Compound  System  Functional  Al-F distance (bond that the reaction forms) [Å]  Al-F Mayer bond order (bond that the reaction forms)
intermediate in the gas-phase exchange of ligands between RhF6 and Al(C2H5)3 to give Rh(C2H5)F5 and Al(C2H5)2F  quartet, whose only reacting bonds are the old Rh-F and the new Al-F, off the path  ωB97X-D3(BJ)  1.81  0.62